The etch step (*Ge)(*GeF)2GeF + HF(g) → (*GeF)2GeF2 + *GeH (HF breaking the Ge-Ge back bond) on F-Ge(110) surface with each top Ge atom singly terminated (1.36 nm² surface cell) was studied in transition-state theory on rev-vdW-DF2//r²SCAN+rVV10 (remark: r2SCAN+rVV10 missed its lab check on barriers), where its log10(r/s⁻¹) for barrier crossing per vacant site from the gas at 1 Torr and 25 °C equals -8.7, its log10(r/s⁻¹) for barrier crossing per vacant site from the gas at 1 Torr and 250 °C equals -3.5, its log10(r/s⁻¹) for barrier crossing per vacant site from the gas at 1 Torr and 600 °C equals -0.7, its decadic logarithm of the barrier-crossing rate constant in s⁻¹ from the adsorbed state at 25 °C equals -3.3, its decadic logarithm of the barrier-crossing rate constant in s⁻¹ from the adsorbed state at 250 °C equals 3.6 and its decadic logarithm of the barrier-crossing rate constant in s⁻¹ from the adsorbed state at 600 °C equals 7.3. Within transition-state theory on HSE06-D3(BJ)//r²SCAN+rVV10 with a ωB97M-V cluster correction, the reaction N-SiH2Me* + NH3 → N-SiHMe(NH2)* + H2 (co-reactant's ligand exchange; following N-H* + SiH3Me → N-SiH2Me* + H2; the grafted Si is bonded to one NH of the surface) on NH₂/NH-terminated β-Si₃N₄(0001) (6.0 and 6.0 nm⁻², respectively) (1.50 nm² supercell) (remark: r2SCAN+rVV10 missed its lab check on barriers) is found to have a log10(r/s⁻¹) per free site from the gas at 1 Torr and 100 °C of -17.7, a log10(r/s⁻¹) per free site from the gas at 1 Torr and 200 °C of -13.6, a log10(r/s⁻¹) per free site from the gas at 1 Torr and 300 °C of -11.0, a log10(r/s⁻¹) per free site from the gas at 1 Torr and 400 °C of -9.1, a decadic logarithm of the unimolecular rate constant (s⁻¹) for reaction of the adsorbed complex at 100 °C of -10.6 and a decadic logarithm of the unimolecular rate constant (s⁻¹) for reaction of the adsorbed complex at 200 °C of -5.9. The etch step (*O)SiF3 + Cl2(g) → *OCl + SiClF3(g) (Cl2 breaking the last Si-O back bond; once the site has reacted with 1 HF) on non-crystalline SiO₂ with 4.1 F atoms per square nanometre (1.45 nm² cell, Si site starting with 1.56, 1.56 and 1.57 Å bonds to F and one 1.60 Å bond to O) was studied in transition-state theory on rev-vdW-DF2//r²SCAN+rVV10 (remark: r2SCAN+rVV10 missed its lab check on barriers; a lower path may exist; one patch of a glass that a learned potential made; one site of one small amorphous model; the surface is metastable, as it has a lower form), where its log10(rate/s⁻¹) per free site, from the gas at 1 Torr and 25 °C equals -45.6, its log10(rate/s⁻¹) per free site, from the gas at 1 Torr and 250 °C equals -25.1, its log10(rate/s⁻¹) per free site, from the gas at 1 Torr and 600 °C equals -14.0, its common logarithm of the elementary-step rate constant in s⁻¹ at 25 °C, referenced to the adsorbed state equals -38.3 and its common logarithm of the elementary-step rate constant in s⁻¹ at 250 °C, referenced to the adsorbed state equals -16.9. The etch step (*Si)2(*SiH)Si(NH2) + HBr(g) → (*Si)2SiBr(NH2) + *SiH2 (HBr breaking the Si-Si dimer bond) on (100)-oriented silicon (2×1 surface, 1 NH₂ + 1 H on each dimer, all NH₂ on one side of the dimer row) (1.18 nm² surface cell) was studied in transition-state theory on HSE06-D3(BJ)//r²SCAN+rVV10 (remark: r2SCAN+rVV10 missed its lab check on barriers; a higher saddle may lie on the way), where its log10(r/s⁻¹) for barrier crossing per vacant site from the gas at 1 Torr and 250 °C equals -1.2 and its log10(r/s⁻¹) for barrier crossing per vacant site from the gas at 1 Torr and 600 °C equals 0.6.